When carbon at the oxygen position next to gallium at the zirconium position (C_O–Ga_Zr) in monoclinic ZrO2 (charge +1, on the O site with 3 Zr at 2.05 to 2.16 Å, atom: C with 2 O at 1.43 to 1.44 Å, 1 Ga at 1.89 Å and 1 Zr at 2.40 Å, part of the defect) is calculated with r2SCAN ΔSCF (remark: such values missed their lab check), the initial-state part of the C 1s shift (relative to interstitial C at charge +4) is -5.60 eV.

We ran r2SCAN ΔSCF on r2SCAN+rVV10 geometries on a C atom (in C4H10AlO; bonded to 3 H and Al) of the adsorbed product of the step AlMe2(OiPr) → AlMe(OiPr)* + Me* on bare Cu(111) (coverage 1.14 per nm²) (remark: not checked against measurements; the product may have lower forms) and found that its initial-state part of the C 1s shift (relative to C bonded to 3 H and Al in gaseous AlMe2(OiPr), after adding the adsorbate-free surface's work function) is 0.86 eV.